harmonic transition-state theory on rev-vdW-DF2 run on c-[CH(O)CHCHCHCHCH]* + O* → c-[CCHCH(O)CHCHCH]* + OH* on Ir(211) (remark: this method missed its lab check on barriers) finished: log10 of the forward rate constant in site⁻¹ s⁻¹ at 200 °C and unit coverages = -1.5, log10 of the forward rate constant in site⁻¹ s⁻¹ at 300 °C and unit coverages = 1.0, log10 of the forward rate constant in site⁻¹ s⁻¹ at 400 °C and unit coverages = 2.7, log10 k_b (s⁻¹ per site, unit coverages) at 300 °C = 5.1
optB88-vdW//rev-vdW-DF2 run on the reaction Mo((CH3)3CN)2Cl2(g) + 1/2 CH3OH(g) → Mo(s) + 2 CH3C(CH3)NH(g) + C2H4(g) + 1/2 CO(g) + 2 HCl(g) (remark: this method missed its lab check, putting depositions too far uphill) finished: electronic reaction energy ΔE_r = 4.25 eV, Gibbs reaction energy at 200 °C, all gases at 1 bar each = 0.88 eV, Gibbs reaction energy at 300 °C, all gases at 1 bar each = 0.26 eV, Gibbs reaction energy at 400 °C, all gases at 1 bar each = -0.35 eV
DFT-r2SCAN run on bixbyite indium sesquioxide (space group Ia-3, No. 206), (Ga_In–F_O) defect complex, defect charge +1, In site with CN = 6, host d(In–O) = 2.13–2.23 Å (remark: such values missed their lab check) finished: O 1s binding energy shift relative to defect-free bulk in the initial-state approximation (single atom 3.4 Å from the defect centre) = 0.43 eV, O 1s binding energy shift relative to defect-free bulk in the initial-state approximation (single atom 3.9 Å from the defect centre) = 0.33 eV, O 1s binding energy shift relative to defect-free bulk in the initial-state approximation (single atom 4.1 Å from the defect centre) = 0.33 eV, O 1s binding energy shift relative to defect-free bulk in the initial-state approximation (single atom 4.2 Å from the defect centre) = 0.28 eV
HSE06 ΔSCF on r2SCAN geometries run on amorphous In-Zn mixed oxide with a molar In-to-Zn ratio of 1:3, O atom (of a hydroxyl; neighbours Zn at 2.05 Å (which has 4 O), Zn at 2.06 Å (4 O), Zn at 2.08 Å (5 O); H at 0.985 Å; 0.98 Å from the defect) at interstitial H (charge +1; as a hydroxyl; nearest metals Zn at 2.5 Å, Zn at 2.5 Å, Zn at 2.6 Å, Zn at 2.6 Å and Zn at 2.6 Å) (remark: a learned potential made the glass; includes a lasting rearrangement of the glass; without the cell's charged background, about 0.2 eV higher per unit of positive charge) finished: O 1s XPS binding energy shift vs. the mean over O atoms in the defect-free film = 1.37 eV
RPBE run on single Pd vacancy at the Pd-terminated Pd2Si(10-11) surface (Fe2P type), most stable termination, unreconstructed (remark: the same calculation in r2SCAN missed its lab check on pure metals' adatoms; a lower path may exist; the crystal distorts easily, so it may depend on the cell; the path runs obliquely to this direction) finished: E_m∥, migration barrier in the [010] direction = 1.49 eV, Q_∥ (E_f + E_m) for diffusion parallel to [010], stoichiometric crystal at 300 °C = 1.83 eV, migration energy perpendicular to [010] = 1.49 eV, Q_⊥ (E_f + E_m) for diffusion perpendicular to [010], stoichiometric crystal at 300 °C = 1.83 eV
RPBE-D3//r2SCAN+rVV10 run on SF6 on the bare AlN(10-10) surface, molecular adsorbate, areal density 1.08 nm⁻² (remark: not checked against measurements; at best metastable, as a reacted form is lower in r2SCAN+rVV10) finished: adsorption energy, defined as E(adsorbate/surface) − E(surface) − E(free adsorbate) = -0.26 eV
r2SCAN-D4//ωB97X-D3(BJ) run on gas-phase ion-pair formation e⁻ + GaHEt → GaEt⁺ + H⁻ + e⁻ (remark: not checked against measurements) finished: reaction threshold energy from thermochemistry at 0 K = 8.39 eV
scalar-relativistic r2SCAN run on Ar + Cr system (two neutral atoms in free space), lowest state found, a positive value means Cr is the positive end of the dipole finished: dipole moment at R = 0.2 Å = -3.69 D, dipole moment at R = 0.25 Å = -3.70 D, dipole moment at R = 0.3 Å = -4.01 D, dipole moment at R = 0.35 Å = -3.12 D, dipole moment at R = 0.4 Å = 1.14 D, dipole moment at R = 0.45 Å = 3.21 D
DFT-PBEsol run on epitaxial V strained to the in-plane lattice of Fe(110) (remark: the same calculation in r2SCAN+rVV10 missed its lab check on wetting; the program warned about an electronic state) finished: adsorption energy per atom of the first monolayer, free-atom reference (positive = exothermic) = 6.01 eV
B2GP-PLYP-D3(BJ)//ωB97X-D3(BJ) run on gas-phase dissociative ionization e⁻ + MgMe2 → MgMe + CH3⁺ + 2 e⁻ (remark: not checked against measurements) finished: reaction threshold energy from thermochemistry at 0 K = 12.41 eV
transition-state theory on HSE06-D3(BJ)//r2SCAN+rVV10 run on p(2×2) asymmetric-dimer structure of clean Si(100), reaction SiH3Me → SiH2Me* + H* (SiH3Me = methylsilane), 1.18 nm² periodic slab, gas held at 10 Pa (remark: r2SCAN+rVV10 missed its lab check on sticking probabilities; a lower path may exist) finished: Arrhenius activation energy of the reaction from the adsorbed state at 250 °C = 0.32 eV, lg(k/s⁻¹) for the reaction starting from the adsorbed state, 250 °C = 9.2, common logarithm of the rate coefficient for the reverse process (per second) at 250 °C = -6.7, log10 of the reaction probability per impingement at T = 250 °C = -0.4
DFT-r2SCAN run on Ag solute atom at the [0001]-tilt Σ7 (21-30) symmetric GB in hexagonal close-packed Ru, 1 solute atom per 0.61 nm² (remark: this method missed its lab check) finished: lowest segregation energy, referenced to a substitutional site in bulk Ru (negative values favour segregation) = -1.53 eV
ωB97M-V//ωB97X-D3(BJ) run on gas-phase dissociative ionization e⁻ + TiCl2(NEt2) → TiCl(NEt2) + Cl⁺ + 2 e⁻ (remark: not checked against measurements) finished: reaction threshold energy from thermochemistry at 0 K = 17.74 eV
HSE06 on r2SCAN geometries run on In-Ga-Zn oxide (amorphous, 4:2:3 metal atomic ratio), O atom (bonded to 1 In and 2 Ga; 3.80 Å from the defect) at an O vacancy holding two H (charge +2; as one H on metal and a hydroxyl; the missing O was bonded to 2 In and 2 Ga; nearest metals Ga at 1.8 Å, Ga at 2.2 Å, In at 2.4 Å, In at 2.5 Å and Zn at 3.5 Å) (remark: such values missed their lab check; a learned potential made the glass) finished: NQCC C_Q for ¹⁷O = -3.20 MHz
r2SCAN-D4//ωB97X-D3(BJ) run on gas-phase ion-pair formation e⁻ + P(OMe)2 → P(OMe)⁺ + OCH3⁻ + e⁻ (remark: not checked against measurements) finished: reaction threshold energy from thermochemistry at 0 K = 10.04 eV
r2SCAN + T-matrix and Boltzmann transport run on MgO (space group Fm-3m), interstitial H, charge -1, no free-carrier scattering (remark: this method missed its lab check on dopants that give free carriers; the defect's scattering is probably a little low) finished: n_defect for a 10% reduction in κ_L at room temperature = 2.9e+19 cm^-3, n_defect for a 50% reduction in κ_L at room temperature = 4.2e+20 cm^-3
RPBE//r2SCAN+rVV10 run on GaF3(01-12) at its fivefold site, reaction Ga(OCH3)* + F* + CH3OH(g) → Ga(OCH3)2* + HF(g) at a top Ga atom (originally bonded to 5 F), 2.01 nm² supercell (remark: not checked against measurements; a state may be metastable) finished: ligand uptake energy (negative = exothermic) = 0.73 eV
transition-state theory on optB88-vdW//r2SCAN+rVV10 run on a-Si3N4 with 4.3 NH2/nm² and 4.3 NH/nm², butanal adsorbed, surface cell area 1.16 nm² (remark: not checked against measurements; one patch of a glass that a learned potential made; the slab has a lower form) finished: Arrhenius E_a for molecular desorption at 250 °C = 0.68 eV, log10(k_des/s⁻¹) for molecular desorption at 150 °C = 8.8, log10(k_des/s⁻¹) for molecular desorption at 250 °C = 10.4, log10(k_des/s⁻¹) for molecular desorption at 350 °C = 11.4, log10(k_des/s⁻¹) for molecular desorption at 450 °C = 12.2
DD-RSH-CAM run on ZrO2 (space group P42/nmc), interstitial F finished: closest fluorine–zirconium distance, charge state +3 = 2.07 Å, closest fluorine–zirconium distance, charge state +1 = 2.12 Å, closest fluorine–oxygen distance, charge state -1 = 2.35 Å
transition-state theory with Eckart tunneling on ωB97M-V//ωB97X-D3(BJ) run on gas-phase reaction Zr(N(CH3)2)4 + SiH3NHSiH3 → Zr(N(SiH3)2)(N(CH3)2)3 + HN(CH3)2, second reactant: a molecular model of an imide bridge; surface modeled: silicon nitride (remark: not checked against measurements; overstated, as the saddle lies below the reactants) finished: base-10 logarithm of the limiting high-pressure rate constant k_∞ in cm³ molecule⁻¹ s⁻¹ at 100 °C = -16.1, base-10 logarithm of the limiting high-pressure rate constant k_∞ in cm³ molecule⁻¹ s⁻¹ at 200 °C = -16.1, base-10 logarithm of the limiting high-pressure rate constant k_∞ in cm³ molecule⁻¹ s⁻¹ at 300 °C = -16.0, base-10 logarithm of the limiting high-pressure rate constant k_∞ in cm³ molecule⁻¹ s⁻¹ at 400 °C = -15.9
rev-vdW-DF2 with spin-orbit coupling run on MoS2/WS2/MoS2 van der Waals heterostructure with the bottom-to-top stacking sequence AbA/BcB/CaC, sites labeled bottom to top, uppercase for anions and lowercase for cations, strained to the same lattice parameter (remark: not checked against measurements) finished: absolute Γ-point VBM position (referenced to the vacuum above) = -5.557 eV, VBM weight on layer 1 from the bottom = 14 %, VBM weight on layer 2 from the bottom = 63 %, VBM weight on layer 3 from the bottom = 22 %, conduction band edge at K with respect to the vacuum level above the slab = -4.547 eV, layer-projected weight of the conduction band minimum (CBM) on layer 1 from the bottom = 100 %
DFT-HSE06 run on an O vacancy near the interface of SiO2 on Si(110), 3.5 Å into the amorphous SiO2 from interface 1, at a site bonded to 2 Si (remark: one site in one model; one charge is only metastable; not converged with the cell's size; this method missed its lab check) finished: vertical charge transition level above the Si VBM (charge +2 → +1) = 1.49 eV, E_rel (q: +2 → +1, after the vertical transition) = 2.12 eV, mass-weighted structural difference between the equilibrium geometries in charge states +2 and +1 = 3.4 amu^½ Å
rev-vdW-DF2 run on CH3CH2CH2 on the Al-terminated (001) surface of θ-phase CuAl2 finished: shortest C-Al distance (adsorbate C, surface Al) = 2.02 Å, r(C–C) within the adsorbate = 1.53 Å
rev-vdW-DF2//r2SCAN+rVV10 run on bare TiSi2(001) in the C54 phase, reaction Ru(cymene)(chd) → Ru(chd)* + cymene* (Ru(cymene)(chd) = (1,3-cyclohexadiene)(p-cymene)ruthenium), surface cell area 1.57 nm² (remark: r2SCAN+rVV10 missed its lab check on barriers; a higher saddle may lie on the way; a lower path may exist; its electronic state is in doubt; other bonds change too; the adsorbed molecule has a nearly broken bond; the saddle covers only part of the step; the saddle may be that of another motion; the slab has a lower form) finished: E_a from the adsorbed state = 0.80 eV
DFT-r2SCAN run on PdAl (space group P213), r2SCAN structure finished: average Fermi velocity = 6.69 ×10⁵ m/s
DFT (LDA) run on tetragonal (P42/nmc) Hf0.5Zr0.5O2 with Ce on 6.25% of the cation sites, clamped to the polar phase's (111) plane at 0% biaxial strain, in its own lowest orientation, one quasi-random Hf15Zr15Ce2O64 cell (remark: the same calculation in r2SCAN+rVV10 missed its lab check) finished: relative energy with respect to the ferroelectric Pca2_1 film = 26.0 meV per formula unit
LAK on r2SCAN geometries run on In-Ga-Zn oxide (amorphous, 2:1:1 metal atomic ratio), O atom (bonded to 3 In and 1 Zn; to 2 In and 1 Zn without the defect; 3.63 Å from the defect) at interstitial H (charge -1; as a hydroxyl; nearest metals In at 2.7 Å, In at 2.8 Å, In at 2.9 Å, Ga at 2.9 Å and Ga at 2.9 Å) (remark: such values missed their lab check; a learned potential made the glass; metals trap two of the electrons, and in HSE06 such forms are almost never as stable as charge +1; includes a lasting rearrangement of the glass; the sign means little, as η is near 1) finished: NQCC C_Q for ¹⁷O = 2.83 MHz
HSE06 on r2SCAN geometries run on amorphous phase of InGaZnO4 (270 K/ps quench), Ga atom (bonded to 4 O; 3.54 Å from the defect) at an O vacancy holding one H (charge -1; as H on metal; the missing O was bonded to 2 In and 1 Ga; nearest metals Ga at 1.6 Å, In at 2.1 Å, In at 2.7 Å, Ga at 3.5 Å and Ga at 3.6 Å) (remark: such values missed their lab check; a learned potential made the glass; it may ionize in a larger cell; metals trap two of the electrons, and in HSE06 such forms are almost never as stable as charge +1; the sign means little, as η is near 1) finished: ⁷¹Ga quadrupole coupling constant (C_Q) = 16.0 MHz
LAK + Boltzmann transport with a constant mean free path run on Pt2Sn3 (space group P63/mmc), r2SCAN structure (remark: the same calculation in r2SCAN missed its lab check; so anisotropic that a polycrystal's value can lie far from the mean) finished: Hall carrier concentration n_H at 295 K (from the magnitude of the mean R_H) = 6.60 ×10²² cm⁻³, Hall mobility at 295 K divided by the mean free path in nm = 0.616 cm²/(V s)
HSE06-D3//r2SCAN+rVV10 run on Ge(OEt)4 adsorbed on α-cristobalite SiO2(101) with 4.9 single silanols per nm², molecular adsorbate, areal density 0.61 nm⁻² (remark: the same calculation in r2SCAN+rVV10 missed its lab check) finished: adsorption energy, defined as E(adsorbate/surface) − E(surface) − E(free adsorbate) = -1.32 eV
ωB97M-V//ωB97X-D3(BJ) run on gas-phase dissociation SnH(vinyl)⁺ (rearranged) → Sn(vinyl) + H⁺ (remark: not checked against measurements) finished: reaction energy for dissociation at 0 K = 9.48 eV
rev-vdW-DF2 run on SiMe3(NHSiMe3) adsorbed on bare θ-TaN(0001), ending in Ta, molecular adsorbate, areal density 1.12 nm⁻² (remark: the same calculation in r2SCAN+rVV10 missed its lab check; the surface is metastable, as it has a lower form; at best metastable, as a reacted form is lower in r2SCAN+rVV10) finished: adsorption energy, defined as E(adsorbate/surface) − E(surface) − E(free adsorbate) = -0.68 eV